We ran r2SCAN on a neutral Si vacancy in ScInSi2O7 (space group C2) (33-atom cell) and found that its mean outward shift of the defect site's first shell of neighbours is 0.368 Å and its largest shift of a host atom is 1.367 Å.

When the (110) surface of NaAgO (space group F-43m) (10.1 Å film) is calculated with PBE+D3(BJ), the work function is 3.56 eV.

When the (110) surface of L10 FePt (space group P4/mmm) (11.4 Å film) is calculated with MACE-MPA-0 (machine-learned potential), the surface energy is 2.05 J/m².

We ran PET-OMat-S (machine-learned potential) on a Si-on-Ga substitution (Si_{Ga}) (site 3 of 5) in AlGa5As6 (space group P3m1, No. 156) (1 in every 20 substituted) and found that its substitution energy is 0.92 eV.

We ran PET-OMat-S (machine-learned potential) on ordered Au2As0.5P2.5 (space group Cm, No. 8) and found that its transverse speed of sound in a polycrystal is 1.845 km/s and its elastic Debye temperature is 227.5 K.

When an atomically thin sheet of WNbTe4 is calculated with HSE03 (remark: doubtful: this k-mesh is coarse for a metal), the work function is 5.13 eV.

When ordered In0.3Ga0.5Al0.2Sb (space group Pm, No. 6) is calculated with r²SCAN+D3(BJ) (remark: doubtful: it includes the strain energy of another functional's geometry), the energy of mixing from Ga4AlSb5 and In4AlSb5 in the Cm structure is 8.224 meV/atom.

When the (110) surface of NbTaHfC3 (space group I4mm, No. 107) (6.7-Å-thick slab) is calculated with r2SCAN, the density of states within about 0.2 eV of the Fermi level is 0.217 states/eV per atom.

We ran LDA on the (11-20) surface of ordered InP0.2As0.4Sb0.4 (space group R3m, No. 160) (6.7-Å-thick slab) (remark: doubtful: it includes the strain energy of another functional's geometry) and found that its surface energy is 0.59 J/m².

We ran rev-vdW-DF2 on WRe3S4Se4 (space group R3m, No. 160) and found that its density of states within about 0.4 eV of the Fermi level is 0.383 states/eV per atom.

When a sheet of InGa3Se4 (space group P21/m) (3 layers) is calculated with PBE+D3(BJ), the cleavage energy is 0.31 J/m².

When ordered Al0.8Ga0.2As0.4Sb0.6 (space group Cm, No. 8) is calculated with PBE, the computed band gap is 0.43 eV.

We ran PBE on ordered Ta0.5Nb0.5As0.5P0.5 (space group Imm2, No. 44) and found that its formation energy is -0.80 eV per atom.

When face-centered cubic gold is calculated with PBE, the density of states within about 0.2 eV of the Fermi level is 0.281 states/eV per atom and the mean Fermi velocity is 13.48 10⁵ m/s.

When a neutral Sr antisite on the Sn site (Sr_{Sn}) in Sn2Ag2Sr (space group I4/mmm, No. 139) (supercell size: 25 atoms) is calculated with LDA, the mean outward shift of the defect site's first shell of neighbours is 0.362 Å and the largest shift of a host atom is 0.604 Å.

We ran EAM (force field) on TiAl (titanium monoaluminide) (space group Amm2, No. 38) (remark: doubtful: it relaxed to a cell whose proportions differ from the given one's by over 8%) and found that its volume is 17.0 Å³ per atom.

We ran PBE on wolframite-type indium orthotantalate and found that its formation energy is -2.36 eV per atom.

We ran PBE on Ni3Cs2Se4 (space group Fmmm, No. 69) and found that its lattice constant a is 6.255 Å, its lattice constant b is 10.67 Å, its lattice constant c is 15.35 Å, its density is 4.913 g/cm³, its mean distance to the nearest neighbour is 2.633 Å and its shortest distance between two atoms is 2.340 Å.

We ran PBEsol on the (100) surface of TaTiN (space group Cmmm, No. 65) (3.5-Å-thick slab) and found that its work function is 3.21 eV.

When the (10-10) surface of TiSiC2 (space group P63mc) (5.5 Å film) is calculated with PBE, the surface energy is 1.72 J/m².

We ran PBEsol on C substituting for N (next to 3 In and 3 Sc) in Sc2In2GaN5 (space group R3m) (1 in 20) and found that its substitution energy is 3.59 eV.

When an atomically thin sheet of scacchite (manganous chloride) (space group R-3m, No. 166) (3 ML) is calculated with r2SCAN (remark: not the ground state), the largest spin moment on one atom is 4.528 μB.

We ran r2SCAN on ordered PtSe1.5Te0.5 (space group P3m1, No. 156) and found that its computed band gap is 0.00 eV.

When a sheet of BN (space group P-6m2) (4 layers) is calculated with LDA (remark: doubtful), the ionization energy is 6.22 eV.